Computed values

With DFT (PBEsol), we obtain for Al3P2As [P3m1] (remark: without LO-TO splitting) a highest zone-center phonon of 434 cm⁻¹. Calculations on Ba2Au [I4/mmm] with HSE06 hybrid DFT yield a density of states within about 0.2 eV of the Fermi level of 0.777 states/eV per atom and a mean Fermi velocity of 4.781 10⁵ m/s.